First-principles data

With PBE+D3, we obtain for In4Al2N3As3 (Pmm2) an electronic DOS in a window of about ±0.4 eV centered on the Fermi energy of 0.181 states/eV per atom.